Computed values

InGaZnO4 quenched into the amorphous state at 270 K ps⁻¹, Zn atom (bonded to 4 O; 2.78 Å from the defect) at an O vacancy (charge +2; the missing O was bonded to 2 In and 1 Zn; nearest metals Zn at 2.0 Å, In at 2.5 Å, In at 2.6 Å, Zn at 2.8 Å and Zn at 3.0 Å) by r²SCAN (remark: such values missed their lab check; a learned potential made the glass; includes a lasting rearrangement of the glass) => ⁶⁷Zn quadrupole coupling constant (C_Q) 25.8 MHz, asymmetry parameter of the nuclear quadrupole interaction 0.85